DFT results

Crystal & System & Method & Remark & C 1s BE (vs. E_vac of the adsorbate-free surface, one-point calibration to experiment) [eV] \\
\hline
hydroxylated wurtzite ZnO(0001) surface with 5.6 OH per nm² in bridge sites & C atom (in C8H21N2Sn; bonded to 3 H and C; one of 3 alike) of the adsorbed product of the step O-H* + Sn(tBu)(NMe2)3 → O-Sn(tBu)(NMe2)2* + HNMe2, coverage 0.92 per nm² & r²SCAN ΔSCF on r²SCAN+rVV10 geometries & its lab check passed, but had no case like this; the slab has an unscreened polarization field; the slab's own field lowers the top's lines by roughly 0.2 eV against the substrate's; the product may have lower forms & 288.36 \\